C9H6AuClN3PS3 (P-1), at 4 GPa | r2SCAN+D4 | hole conductivity effective mass (directional harmonic mean): 1.466 m_e
tetragonal CuIn₄AlTe₈ (P4̄2m) | r²SCAN | hole conductivity effective mass (directional harmonic mean): 0.312 m_e
cubic Cs₃LuF₆ (Fm3̄m) | MS2 (remark: doubtful) | hole conductivity effective mass (directional harmonic mean): 5.586 m_e
tetragonal CaAl₂ZrO₆ (P4/mmm) | AM05 | hole conductivity effective mass (directional harmonic mean): 0.768 m_e
tetragonal Hg₂GeSiP₄ (I4̄) | r²SCAN | hole conductivity effective mass (directional harmonic mean): 0.184 m_e
Li2LaSbTe3S (Pm) | r2SCAN+D3(BJ)+SOC | hole conductivity effective mass (directional harmonic mean): 0.324 m_e
monoclinic GaAlN₂ (Cm) | LDA | hole conductivity effective mass (directional harmonic mean): 0.585 m_e
rhombohedral CaGeSe₂O₈ (R3̄m) | LDA | hole conductivity effective mass (directional harmonic mean): 1.795 m_e
monoclinic SrSnSe₂ (Cm) | r²SCAN | hole conductivity effective mass (directional harmonic mean): 0.153 m_e
triclinic CH₂As₄ (P1) | r2SCAN+D3(BJ) | hole conductivity effective mass (directional harmonic mean): 0.923 m_e
trigonal Cu₂GaAlO₄ (P3̄m1), (0001) in-plane biaxial strain of +1.6% | revTPSS (remark: doubtful) | hole conductivity effective mass (directional harmonic mean): 4.065 m_e
monoclinic NiSnSe₃ (C2/m) | r2SCAN+rVV10 | hole conductivity effective mass (directional harmonic mean): 1.689 m_e
trigonal Ge₆SSe₃Te₂ (P3m1), (0001) in-plane biaxial strain of +2% | r²SCAN (remark: doubtful) | hole conductivity effective mass (directional harmonic mean): 0.174 m_e
GeH3Cl (Cmc21), at 2 GPa | HSE06+D3 (remark: doubtful) | hole conductivity effective mass (directional harmonic mean): 1.131 m_e
orthorhombic CFN (Imm2) | mTASK (remark: doubtful) | hole conductivity effective mass (directional harmonic mean): 4.686 m_e
orthorhombic Y₃GaO₆ (Cmc2₁), (001) in-plane biaxial strain of +2% | HSE06 (remark: doubtful) | hole conductivity effective mass (directional harmonic mean): 1.670 m_e
BaYNaTe3 (Cmcm) | TASK | hole conductivity effective mass (directional harmonic mean): 0.448 m_e
monoclinic HfSi₃O₈ (C2/m) | PBEsol | hole conductivity effective mass (directional harmonic mean): 1.512 m_e
triclinic C₁₈H₁₆Cl₂N₄Pd (P1̄), P = 0.5 GPa | EV93 (remark: doubtful) | hole conductivity effective mass (directional harmonic mean): 8.999 m_e
tetragonal SrCdW₂O₈ (I4̄) | TPSS (remark: doubtful) | hole conductivity effective mass (directional harmonic mean): 2.415 m_e
trigonal Fr₂SnH₆ (P3̄m1) | PBEsol | hole conductivity effective mass (directional harmonic mean): 0.766 m_e | G_VRH: 10.86 GPa | Hill-averaged Young's modulus: 26.97 GPa | elastic stiffness constant C11: 39.28 GPa | elastic stiffness constant C12: 13.45 GPa
rhombohedral In₃Al₂As₄Sb (R3m) | r²SCAN | hole conductivity effective mass (directional harmonic mean): 0.132 m_e
monoclinic C₈H₈Br₄ (P2₁/c), P = 1.5 GPa | r2SCAN+D3(BJ) | hole conductivity effective mass (directional harmonic mean): 1.332 m_e
rhombohedral CS₁₄ (R3̄m) | rVV10 | hole conductivity effective mass (directional harmonic mean): 2.920 m_e
rhombohedral C₃H₁₂GaN (R3m), P = 8 GPa | HSE06+D3 (remark: doubtful) | hole conductivity effective mass (directional harmonic mean): 1.190 m_e
orthorhombic CsRb₃P₂Br₁₀ (Pmm2) | r2SCAN+D3(BJ) | hole conductivity effective mass (directional harmonic mean): 1.685 m_e
rhombohedral BaMgC₂N₄ (R3̄m) | HSE06 (remark: doubtful) | hole conductivity effective mass (directional harmonic mean): 0.982 m_e
monoclinic Na₅NpO₆ (C2/m), (100) in-plane biaxial strain of +0.75% | r2SCAN+D3(BJ)+SOC (remark: doubtful) | hole conductivity effective mass (directional harmonic mean): 6.383 m_e
monoclinic TiSn₂S₄Se₂ (Cm) | r2SCAN+D3(BJ) | hole conductivity effective mass (directional harmonic mean): 0.421 m_e
rhombohedral ScBiS₃ (R3c), (0001) in-plane biaxial strain of -1% | vdW-DF2 | hole conductivity effective mass (directional harmonic mean): 1.022 m_e
triclinic Ba₂Au₄Sn₂SeS₅Te₂ (P1) | HLE16 | hole conductivity effective mass (directional harmonic mean): 0.767 m_e
triclinic C₁₈H₄F₄N₄S₄ (P1̄), P = 3 GPa | r2SCAN+D3(BJ) | hole conductivity effective mass (directional harmonic mean): 1.294 m_e